Calculated properties

Q: What does HSE06 on r2SCAN geometries give for an In atom (bonded to 5 O; 2.74 Å from the defect) at interstitial H (charge -1; as a hydroxyl; nearest metals Ga at 2.4 Å, Zn at 2.7 Å, In at 2.7 Å, In at 2.9 Å and Ga at 2.9 Å) in low-density non-crystalline InGaZnO4 (mass density 4.75 g/cm³) (remark: such values missed their lab check, which had only other elements; a learned potential made the glass; it may ionize in a larger cell; metals trap two of the electrons, and in HSE06 such forms are almost never as stable as charge +1)?
A: The quadrupole coupling C_Q of ¹¹⁵In is 311 MHz.